Simulation summary

We ran DFT-LDA on hexagonal SnSSe (P6_3mc) and found that its electron effective mass m* is 0.32 m₀.

When the (311) surface of PaO2 (Fm-3m) (8.1 Å film) is calculated with r²SCAN+D4, the mean density of states in a window of roughly ±0.2 eV centred on EF is 1.201 states/eV per atom.

We ran r²SCAN+rVV10 on indium on the tin site (site 2 of 3) in trigonal Sn3PtS3Se5 (P3m1) (site fraction 1/9) and found that its lattice parameter a is 3.754 Å, its unit cell dimension c is 22.88 Å, its average distance from the dopant site to its 6 nearest neighbors is 2.682 Å and its per-atom volume change ΔV/V0 is -2.290 %.

We ran rSCAN on the (100) surface of orthorhombic strontium trisulfide (Aea2) (film 6.7 angstroms in thickness) (remark: doubtful: it includes the strain energy of another functional's geometry) and found that its E_surf is 0.3 J/m2.

When Ru substituting for Pt (site 2 of 4) in TiPt4Ni3Si8 (Pm) (1 in 8) is calculated with PET-OMat-S (machine-learned potential), the substitution energy is 0.2 eV.

When the (001) surface of orthorhombic La3PSe2 (Immm) (film 12.8 angstroms in thickness) is calculated with r2SCAN meta-GGA, the mean density of states in a window of roughly ±0.2 eV centred on EF is 0.479 states/eV per atom.

When phosphorus on the carbon site (next to 4 Si) in triclinic Ge3Si11C2 (P1) (site fraction 1/4) is calculated with PET-OMAD-S (machine-learned potential), the substitution energy is -1.3 eV.

We ran HSE06 hybrid DFT on a neutral calcium vacancy (17-fold site) in monoclinic Ca3Mg3In8 (C2/m) (28 atoms/cell) and found that its mean density of states in a window of roughly ±0.4 eV centred on EF is 0.296 states/eV per atom.

When the (101) surface of RhNi4Al5 (P4/mmm) (8.5 Å film) is calculated with SG4, the mean density of states in a window of roughly ±0.2 eV centred on EF is 0.480 states/eV per atom.

We ran TM on Au substituting for Pd in Rh2Pd (P-3m1) (1 in 9) (remark: doubtful: it includes the strain energy of another functional's geometry) and found that its substitution energy is 0.2 eV.

When aluminum on the iron site in orthorhombic iron phosphate (C222_1) (site fraction 1/4) is calculated with DD-RSH-CAM (remark: not the ground state), the calculated widest gap in the density of states around EF is 7.869 eV, the calculated HOMO-LUMO energy gap ΔEHL is 7.869 eV, the total spin magnetic moment of the cell is 15 μB and the maximum local spin moment is 4.317 μB.

We ran LAK on monoclinic Rb3K3Cd6As4P2 (C2/m) (remark: doubtful: it includes the strain energy of another functional's geometry) and found that its enthalpy of mixing ΔH_mix from the P-3m1 end members RbKCd2P2 and RbKCd2As2 is 0.343 meV per atom.